Computed values

| Compound | System | Theory | Shortest O-Ru distance from the solute [Å] | Bader charge of the O solute [e] | Voronoi volume of the O solute [Å³] |
|---|---|---|---|---|---|
| O in hcp Ru at the symmetric tilt grain boundary with boundary plane (11-21) and rotation axis [1-100] | most stable site, one solute atom per 0.84 nm² | r²SCAN | 1.92 | -0.99 | 9.7 |